Calculated properties

Q: What does HSE give for monoclinic CsLaO8W2 (space group No. 15)?
A: The volume is 14.8 Å³ per atom.

Task: estimate the r²SCAN result for the (001) surface plane of monoclinic BaGe7N10 (space group No. 7) (remark: may be polar).
Answer: surface energy 1.82 J/m²

Task: estimate the r²SCAN result for tetragonal BBaOs (space group No. 129).
Answer: net moment 0.00 μB per atom

Q: What does r2SCAN+rVV10 give for the (131) surface plane of monoclinic HgSe4Tb6 (space group No. 12)?
A: The work function is 3.12 eV.

Q: What does r²SCAN give for the (10-12) surface of Y3Sc2Ge3 (space group P63/mcm)?
A: The work function is 3.56 eV.

Q: What does r²SCAN give for the (101) surface plane of tetragonal HgLi8 (space group No. 139)?
A: The work function is 2.93 eV.

Task: estimate the GGA-PBEsol result for a neutral missing Ti atom (VTi) in tetragonal Co4Ge7Ti4 (space group No. 139).
Answer: change of the net moment by a vacancy 0.00 μB

Task: estimate the r²SCAN result for tetragonal Mo3W2 (space group No. 139).
Answer: surface energy of the lowest termination of the easiest face 3.05 J/m² and work function of the lowest termination of the easiest face 4.57 eV

Q: What does optB86b-vdW give for monoclinic AsInSe (space group No. 12)?
A: The energy of formation is -0.27 eV per atom.

Q: What does r²SCAN give for hexagonal Te26VZr27 (space group No. 187)?
A: The computed band gap is 0.00 eV.

Task: estimate the r²SCAN result for a dilute Zn dopant in FeB-type HfSi.
Answer: heat of solution of Zn -0.15 eV, heat of solution of Zn at saturation -0.05 eV and change of volume by one atom of Zn 2.5 Å³

Q: What does r²SCAN give for the (20-1) surface of YPt8P2 (space group C2/m)?
A: The work function is 5.33 eV.

Q: What does r2SCAN+rVV10 give for monoclinic Al2Te3 (space group No. 9)?
A: The bulk modulus is 30 GPa.

Q: What does r²SCAN give for orthorhombic Mg3Pd3Zn2 (space group No. 71)?
A: The energy of formation is -0.57 eV per atom.

Q: What does r²SCAN give for antiperovskite Ca3OPb?
A: The density is 5.04 g/cm³ and the cohesive energy is 4.15 eV/atom.

Task: estimate the the study of a defect in DD-RSH-CAM (with r2SCAN+rVV10's lattice and size correction) result for a H interstitial defect (H_i) in rock-salt PbSe (space group No. 225).
Answer: formation energy of interstitial H⁺ at the valence-band top, from H2 gas, by DD-RSH-CAM 1.36 eV

Q: What does HSE06+D3 give for CdGa2SiAs4 (space group I-42m)?
A: The net moment is 0.00 μB per atom.

Q: What does r²SCAN give for the (100) surface of pyrite-type MgSe2 (space group Pa-3)?
A: The surface energy is 0.39 J/m².

Q: What does r²SCAN give for tetragonal AgIn3Sc4 (space group No. 123)?
A: The shear modulus is 36 GPa and the Young's modulus is 93 GPa.

Task: estimate the r²SCAN result for CaCd2Zn (space group Cmcm).
Answer: net moment 0.00 μB per atom

Q: What does r2SCAN+rVV10 give for the (111) surface plane of monoclinic O10Ru3Sr2 (space group No. 12)?
A: The surface energy is 0.85 J/m².

Q: What does r²SCAN give for FeB-type BMn (space group No. 62)?
A: The density is 6.56 g/cm³, the energy above competing phases is -81 meV/atom, the cohesive energy is 5.18 eV/atom and the states at Fermi level is 0.19 per eV per atom.
Experimentally, it has a density of 6.32 g/cm³ (X-ray).

Q: What does r²SCAN give for Cu2Nb8O21 (space group C2/m)?
A: The density is 5.87 g/cm³, the energy above competing phases is 12 meV/atom and the cohesive energy is 6.48 eV/atom.

Q: What does r²SCAN give for interstitial Be in Fe2CoSn (space group F-43m) (remark: sensitive to the k-mesh)?
A: The binding energy of one added Be atom is -2.42 eV.